| crystal | symmetry | case | functional | remark | result |
|---|---|---|---|---|---|
| hydroxylated monoclinic HfO2(-111), with 2.3 terminal OH and 2.3 bridging OH per nm² | - | C atom (in C6H14O2Ti; bonded to H, O and 2 C; C-O 1.42 Å, C-C 1.52 Å) of the adsorbed product of the step O-H* + O-Ti(OiPr)3* → (O)2Ti(OiPr)2* + iPrOH (earlier: Ti(OiPr)4 binds at O-H and loses OiPr as iPrOH), coverage 0.76 per nm² | r²SCAN+rVV10 | the product may have lower forms | internuclear distance of the carbon-hydrogen bond 1.10 Å; height relative to the topmost heavy atom of the surface before adsorption 2.9 Å |
| InGaZnO4 (amorphous, surface OH: 6.9 nm⁻²) | - | loss peak (mostly the symmetric C-H stretch of CH2 bonded to C and N) in the infrared difference spectrum (after less before, reacting groups only, field normal to the surface, 20 cm-1 line width) of the step O-H* + O-SiH2(NEt2)* → (O)2SiH2* + HNEt2 (earlier: SiH2(NEt2)2 binds at O-H and loses NEt2 as HNEt2), A_cell = 1.2 nm² | r²SCAN+rVV10 | such values missed their lab check in r2SCAN+rVV10; one small patch, and a learned potential made the glass; the product may have lower forms | harmonic vibrational frequency 2984 cm-1 |
| ZnSe (F-43m) with 6.25% of the Se atoms replaced by As (1.4×10²¹ cm⁻³) | - | periodically repeated neutral dopants, lattice constants fixed at the undoped r2SCAN values, no SOC | r²SCAN | not checked against measurements | Fermi level position below the valence band maximum 0.164 eV; conduction band minimum relative to the Fermi level 1.874 eV |
| zinc diffusion in the Rh lattice | - | - | r²SCAN | this method missed its lab check | energy difference between substitutional Zn and the most stable state of Zn there 0.00 eV; E(Zn_Rh + V_Rh pair) − E(most stable Zn state there) 1.78 eV |
| GaN | - | Na_Ga center, charge state +1, 3 unpaired electrons, free-carrier scattering neglected, defect concentration 1 × 10²⁰ cm⁻³, directionally averaged | HSE06 (partly with r²SCAN force constants) + T-matrix and Boltzmann transport | the same calculation in r2SCAN missed its lab check on dopants that give free carriers; the defect's scattering is probably a little low; leaves out scattering by the defect's spin or reorientation; the change in the bonds probably reaches beyond the atoms calculated; from a small supercell, whose images affect the defect strongly | LTC at 300 K with the defect modelled solely by changes in interatomic force constants 76.1 W m⁻¹ K⁻¹ |
| ordered Mg0.25Zn0.75Se | P-43m | Ni_Zn center, ordered phase of the alloy | r²SCAN | - | number of unpaired electrons in the +1 charge state 3; number of unpaired electrons in the 0 charge state 2; number of unpaired electrons in the -1 charge state 1; on-site magnetic moment of Ni in the +1 charge state, integrated over the PAW sphere 1.51 Bohr magnetons; on-site magnetic moment of Ni in the 0 charge state, integrated over the PAW sphere 1.46 Bohr magnetons; on-site magnetic moment of Ni in the -1 charge state, integrated over the PAW sphere 0.90 Bohr magnetons |
| Ru(cymene)(chd)* → Ru(cyclo[C(CH(CH2)(CH3))CHCHC(CH3)CHCH])(chd)* + H* on Ru(10-15) with 5.9 CO/nm² preadsorbed | - | 1.69 nm² cell, chd: 1,3-cyclohexadiene, cymene: p-cymene | harmonic transition-state theory on r²SCAN+rVV10//rev-vdW-DF2 | the same calculation in rev-vdW-DF2 missed its lab check on clean surfaces' barriers; an adsorbate's ring lies on the surface, and has nearly left its metal; may be too fast, as any rise to the separated fragments isn't counted | decadic logarithm of the forward rate coefficient in s⁻¹ at 200 °C 5.9; decadic logarithm of the forward rate coefficient in s⁻¹ at 300 °C 7.1; decadic logarithm of the forward rate coefficient in s⁻¹ at 400 °C 7.9 |
| bulk crystalline CuCl | F-43m | etch reaction CuCl(s) + CH3OH(g) → Cu(OCH3)(g) + HCl(g) | r²SCAN+rVV10 | - | overall reaction energy per removed atom 3.95 eV |
| an O vacancy with 2 N in place of 2 O beside it near the interface of amorphous HfO2 on amorphous InGaZn4O7 | - | 0.2 Å into the amorphous HfO2 from interface 1 | HSE | one site in one model; involves a charge at which two N have bonded as N2 or its anion; the defect moves or rebonds away from this site; its depth differs with its charge | net magnetic moment (spin only) in charge state +6 0.00 Bohr magnetons |
| the reaction CH4* → CH3* + H* on Mo(321) precovered with 7.2 CH3 per nm² | - | 1.11 nm² cell | RPBE//rev-vdW-DF2 | the search may have missed a lower arrangement of the layer | activation barrier relative to the adsorbed reactant 1.57 eV; transition-state energy relative to the separately adsorbed products 1.35 eV; transition-state energy relative to the gas-phase reactant 1.67 eV; transition-state energy relative to that on the clean surface, both referenced to the gas phase 0.88 eV |
| otherwise Cl-terminated Ge(001)-(2×1) | - | reaction F* + H* → HF(g) (recombinative desorption) at the two atoms of one dimer (Ge-F and Ge-H), lateral cell area of 2.56 nm² | RPBE//r²SCAN+rVV10 | r2SCAN+rVV10 missed its lab check on barriers | activation energy barrier (E_a) 1.56 eV; backward barrier from the adsorbed products 0.86 eV |
| ZnTe | F-43m | F on Te's site, charge +1, F relaxed off the site, no free-carrier scattering, 1e20 defects/cm³ | PBEsol (partly with r²SCAN force constants) + T-matrix and Boltzmann transport | the same calculation in r2SCAN missed its lab check on dopants that give free carriers; the defect's scattering is probably a little low | suppression of the phonon thermal conductivity at 300 K 69 %; excess thermal resistivity at 300 K 100 m K/kW |
| gaseous SiMe3(NH2) | - | name: aminotrimethylsilane | binary-encounter-Bethe (BEB) theory on G0W0 levels//ωB97X-D3(BJ) | this method missed its lab check | maximum total EI cross section 16.0 Å² |
| gas-phase ligand exchange MnCp2 + AlH3 → MnHCp + AlH2Cp | - | - | ωB97X-D3(BJ) | a ground state's spin is unsure | d(Mn-C) for the reacting bond of reactant 1 2.39 Å; MBO of the reacting Mn–C bond in reactant 1 1.41; first reactant's Hirshfeld charge on manganese 0.37 e |
| zincblende Ge0.5Si0.5 | - | Mg_Si center, ordered structure, neutral charge state, 2 unpaired electrons, defect concentration 1×10²⁰ cm⁻³ | PBEsol (partly with r²SCAN force constants) + T-matrix and Boltzmann transport | the same calculation in r2SCAN missed its lab check; leaves out scattering by the defect's spin or reorientation; the change in the bonds probably reaches beyond the atoms calculated; rough, as its electronic state depends on the k-points; the real, disordered material conducts heat much less well | mean defect-induced phonon scattering rate at 0.5 THz 0.077 ns⁻¹; mean defect-induced phonon scattering rate at 1 THz 1.5 ns⁻¹; mean defect-induced phonon scattering rate at 1.5 THz 15 ns⁻¹; mean defect-induced phonon scattering rate at 2 THz 150 ns⁻¹; mean defect-induced phonon scattering rate at 3 THz 87 ns⁻¹; mean defect-induced phonon scattering rate at 4 THz 87 ns⁻¹ |
| AlN | - | Li_Al–Sc_Al pair, charge -1, spin 1/2, about Cs symmetry, nucleus: N with 3 Al at 1.84 to 1.89 Å, 1 Li at 1.98 Å and 1 Sc at 2.78 Å, 3.35 Å from the atom with the most spin | r²SCAN on HSE06 geometries | in a test radical the isotropic part was over 25% off the all-electron value | isotropic part of the nitrogen-14 hyperfine tensor 3.04 MHz; ¹⁴N anisotropic hyperfine constant b (A∥ = a + 2b) 1.64 MHz |
| reaction [CH3][N]1[SiH2]2[N]([CH3])[C]12[CH3]* → [CH3][N]1[SiH]2[N]([CH3])[C]12[CH3]* + H* on Ni/Si-terminated NiSi(010) (axes b < a < c) | - | - | rev-vdW-DF2 | this method missed its lab check; a bond is so stretched that an adsorbate may be little more than its pieces | activation barrier relative to the adsorbed reactant 0.17 eV |
| amorphous In-Ga-O with In:Ga = 1:2 | - | In atom (neighbours O at 2.04, 2.12, 2.15 and 2.30 Å; H at 1.81 Å; nearest metal Ga at 3.25 Å; 1.81 Å from the defect) at interstitial H (charge -1; as H on metal; nearest metals In at 1.8 Å, In at 1.9 Å, Ga at 2.6 Å, Ga at 3.0 Å and Ga at 3.1 Å) | LAK on r²SCAN geometries | such values missed their lab check, which had only other elements; a learned potential made the glass; usually not the lowest form at this charge; includes a lasting rearrangement of the glass | ¹¹⁵In quadrupolar coupling constant C_Q -302 MHz; asymmetry η_Q of the quadrupole coupling tensor 0.51 |
| oxygen vacancy complexed with nitrogen in the vicinity of the interface of amorphous Al2O3 with bixbyite-type In2O3(001) | - | at a depth of 4.7 Å from interface 1 in bixbyite In2O3 | HSE | one site in one model; the defect moves or rebonds away from this site; this method missed its lab check | one third of the trace of the 14N hyperfine tensor A, atom with the most spin, charge state +4 39.9 MHz |
| atomic iodine adsorbed on platinum (111) | - | - | detailed balance with unit sticking on RPBE//rev-vdW-DF2 | the same calculation in rev-vdW-DF2 missed its lab check on binding energies | common logarithm of the desorption rate coefficient k_des in s⁻¹ at 200 °C -8.6; common logarithm of the desorption rate coefficient k_des in s⁻¹ at 300 °C -4.6; common logarithm of the desorption rate coefficient k_des in s⁻¹ at 400 °C -1.8 |
| adsorbate-free rutile-type SnO2(110) | - | reaction Sn(tfac)3* + Htfac(g) → Sn(tfac)4* + H* (on O) (tfac = trifluoroacetylacetonate) at a top Sn atom (originally bonded to 5 O), A = 1.29 nm² per surface cell | r²SCAN+rVV10 | not checked against measurements; a state may be metastable; crowded by its periodic images; sensitive to the slab's thickness | ΔE of ligand uptake -1.02 eV |
| ScAl | Pm-3m | Ar trapped at a vacancy of Al | r²SCAN | not checked against measurements | log₁₀ c_v for 50% Ar trapping at 100 °C (c_v in vacancies per host atom) -46.2; log₁₀ c_v for 50% Ar trapping at 400 °C (c_v in vacancies per host atom) -26.1; log₁₀ c_v for 50% Ar trapping at 800 °C (c_v in vacancies per host atom) -16.8 |
| SiC | P63mc | WZ, (0001)[2-1-10] shear loading, other σ_ij = 0 | r²SCAN | - | relative volume change at 21% shear strain -0.6 %; relative volume change at 24.5% shear strain -0.8 %; relative volume change at 28% shear strain -1.2 %; relative volume change at 31.5% shear strain -1.7 %; relative volume change at 35% shear strain -2.2 %; relative volume change at 38.5% shear strain -3.0 % |
| sapphire (Al2O3) | - | Ga_Al–O_i pair, charge +1, spin 1/2, about C1 symmetry, nucleus: O with 1 O at 1.32 Å and 1 Al at 1.77 Å, part of the defect and with the most spin | HSE | - | ¹⁷O principal hyperfine coupling constant (smallest in magnitude) 57.1 MHz; principal component of A(¹⁷O) with the second-largest magnitude 58.4 MHz; ¹⁷O A-tensor eigenvalue of largest magnitude -238 MHz; core contribution to the ¹⁷O Fermi contact term 81.9 MHz |